Calculated properties

Sr-Pd-In compound SrPd2In in R-3m, rhombohedral, (11-20) surface, film thickness 11.5 Å
functional: HSE12s+SOC
calculated energy gap: 0.00 eV